DFT results

Task: estimate the LDA on r2SCAN+rVV10 geometries result for La substituting for Hf paired with an O vacancy at the 180° domain wall on (110) in polar orthorhombic (Pca2₁) Hf0.5Zr0.5O2 (tetragonal pattern inverted, polar layers in registry, alternating cation planes along c, charge state +1, defect components at fractional (0, 0, 0) and (0.25, -0.25, -0.25) of the non-polar parent, O site with 3-fold coordination, 74 Å² of wall area per defect, wall motion with oxygen crossing the cation plane) (remark: not checked against measurements; depends on the cell's width).
Answer: total barrier to moving the same area of domain wall with no defect present 0.257 eV